## Co1 Mn1 O6 Y2 (space group P$\bar{6}$m2, hexagonal), -1% equibiaxial strain in (11$\bar{2}$0)
DFT-r2SCAN results
remark: not the ground state; doubtful: the cells may differ in a second way, such as a distortion that only some of them made, so their differences needn't come from the stated change
density of states within about 0.2 eV of the Fermi energy: 0.115 states/eV per atom
spin polarisation near the Fermi level: 25.98 %
maximum local spin moment: 3.183 μ_B